First-principles data

Sr4MnO6 [R-3c, rhombohedral] by r²SCAN+U => formation energy -2.83 eV per atom
AgAu6Zn2Al [P4/mmm, tetragonal] by r²SCAN+rVV10 => average volume per atom 16.2 Å3/atom
La2Zn3P4 [Pmc2_1, orthorhombic] by r²SCAN+rVV10 => crystal density 5.41 g/cm3, formation energy with respect to competing phases 18 meV per atom, cohesion energy 4.05 eV per atom, density of states at the Fermi energy 0.02 per eV per atom
Mn3IrB [Pm-3m] by r²SCAN => calculated band gap 0.00 eV
VCoP2 [P-3m1] by r²SCAN => crystal density 5.50 g/cm3, formation energy with respect to competing phases 58 meV per atom, cohesion energy 4.73 eV per atom, density of states at the Fermi energy 0.52 per eV per atom
Cu12GeV4S16 [R3m, rhombohedral] by r²SCAN => calculated SOC-corrected band gap 0.12 eV
YRhSb [P6_3mc, hexagonal] by r²SCAN => formation energy -1.06 eV per atom
Mn4NiIrAs [P4/mmm] by r²SCAN => formation energy -0.30 eV per atom
PtSi2P4 [C2/m, monoclinic], no spin by r²SCAN+rVV10 => crystal density 4.68 g/cm3, cohesion energy 4.67 eV per atom
PtIr2O6 [P42/mnm] by r²SCAN => density of states at the Fermi energy 0.30 per eV per atom
PtSbPS4 [C2/m, monoclinic] by r²SCAN+rVV10 => crystal density 4.89 g/cm3, cohesion energy 3.78 eV per atom
KClO3 [P-43m] by r²SCAN => magnetic moment 0.00 Bohr magnetons per atom
iron(III) iodide [Fd-3m, cubic] by r²SCAN+U+rVV10 => resultant moment per magnetic site with spin orientations relaxed 0.00 Bohr magnetons
Cu3MoO6 [Ia-3, cubic] by r²SCAN => formation energy -1.20 eV per atom
V3Ni2Si [Fd-3m, cubic] by r²SCAN => bulk elastic modulus 199 GPa
trimanganese silicide [Pm-3m, cubic] by r²SCAN => largest site-resolved magnetic moment 3.36 Bohr magnetons, saturation magnetization 0.37 T, magnitude of the spin polarisation of the Fermi-level density of states 4 %, ferromagnetic stabilization energy relative to the lowest competing magnetic order -119 meV per magnetic atom [experiment: Mn3Si (DO3, Fm-3m): ordered moment = 1.72 μB (for Mn, B site)]